Simulation summary

r²SCAN run on hydrogen-occupied oxygen vacancy (one H) in amorphous InGaZnO4, charge +1, with H bonded to Zn at 1.72 Å, In at 1.94 Å, and 2.50 Å from the nearest O (remark: a learned potential made the glass; this method's wavenumbers just missed their lab check) finished: highest harmonic wavenumber of H = 1280 cm-1, Bader charge of H = -0.45 e
transition-state theory on rev-vdW-DF2//r²SCAN+rVV10 run on SiO2(101) surface (α-cristobalite) bearing 4.9 OH/nm² as single silanols, reaction O-H* + BCl3 → O-BCl2* + HCl (first ligand exchange), 1.63 nm² cell (remark: r2SCAN+rVV10 missed its lab check on barriers; a lower path may exist; other bonds change too) finished: log10 of the rate of crossing the barrier in s⁻¹ (from the gas at 1 Torr, per free site, 100 °C) = 2.6, log10 of the rate of crossing the barrier in s⁻¹ (from the gas at 1 Torr, per free site, 200 °C) = 2.1, log10 of the rate of crossing the barrier in s⁻¹ (from the gas at 1 Torr, per free site, 300 °C) = 1.8, log10 of the rate of crossing the barrier in s⁻¹ (from the gas at 1 Torr, per free site, 400 °C) = 1.6